Simulation summary

When a neutral Bi monovacancy in orthorhombic Sr₂Au₃Bi intermetallic in Fmmm, orthorhombic (36-atom supercell, referenced to the pure elements) is calculated with DFT-r2SCAN, the E_form is 1.86 eV.